Computed values

crystal & symmetry & system & lab value & method & electron effective mass m* [m_0] \\
\hline
Na$_2$Pb$_2$Cl$_3$I$_3$ & P$\bar{4}$m2 & P = 2 GPa & - & PBEsol+D3(BJ) & 0.37 \\
In$_2$Al$_8$P$_5$Sb$_5$ & Cm & uniaxial strain ∥ [010]: +1.5% & - & mBJ & 0.49 \\
wurtzite zinc(II) selenide & - & biaxial ε$_∥$ = -3%, (0001) plane & unstrained ZnSe (zincblende): electron mass = 0.17 m_e (density-of-states) & GGA-PBE & 0.10 \\
NaLiLu$_2$O$_4$ & I$\bar{4}$m2 & - & - & AM05 & 0.39 \\